Computed values

Crystal & Space group & Functional & Remark & Semilocal E_g(surface)/E_g(bulk) [%] \\
\hline
MgCdBe2Te4 & Pc & derived from a search for surface states (r²SCAN+rVV10) & may differ on a face or cut of like energy & 94 \\
In2RaTe4 & Cccm, no. 66 & derived from a search for surface states (r²SCAN+rVV10) & - & 100 \\
SrNb6O16 & Amm2 & derived from a search for surface states (r²SCAN) & a learned potential puts a cut that couldn't be used 0.30 J/m² lower; the crystal distorts in a learned potential & 71 \\
Al2CdTe4 & I-42m, no. 121 & derived from a search for surface states (r²SCAN) & may differ on a face or cut of like energy & 96 \\